Computed values

At the r2SCAN+D3(BJ)-ATM level, Ti8C5 (No. 166) ((11-20) biaxial strain, ε = +0.5%) shows an electronic DOS in a window of about ±0.4 eV centered on the Fermi energy of 0.472 states/eV per atom, an E_strain of 0.786 meV/atom and an average in-plane normal stress (+ tensile, − compressive) of 1.985 GPa.
According to DFT-r2SCAN, 6H-SiC (initialized in form 2 of P63mc) (remark: doubtful: it includes the strain energy of another functional's geometry) has a ΔE relative to P63mc (form 1) of -0.14 meV/atom.
At the DFT-PBEsol level, Hf2N (P42/mnm) shows a mean atomic volume of 15.1 Å³ per atom.
According to DFT-HSE06, TiO2 (anatase) has a calculated E_gap of 3.52 eV. In the lab, it shows a band gap of 3.2 eV (anatase, bulk value).